monoclinic Fe₂Ni₃Pd₅ (space group #12) / MACE-MPA-0 (machine-learned potential) / lowest ω_opt(Γ) (< 0 if imaginary) 81.52 cm-1
rhombohedral HfO₆PbSr₂ (space group #146) / SevenNet-0 (machine-learned potential) / lowest ω_opt(Γ) (< 0 if imaginary) 61.66 cm-1